| Compound | System | Theory | Mean chlorine-molybdenum bond length to the surface before the kick [Å] | net atomic charge from Bader analysis of the Cl atom about to be kicked [e] | Average net atomic charge (Bader) per Mo atom bonded to it before the recoil is applied [e] |
|---|---|---|---|---|---|
| initially clean Mo(110) surface with Cl at a coverage of 1.2 × 10¹⁴ cm⁻² | recoil ejection of Cl from the surface, outermost Cl atom with 3 Cl-Mo bonds to the surface, recoil along the outward surface normal, 0.84 nm² cell, 0 K | r²SCAN | 2.56 | -0.61 | 0.11 |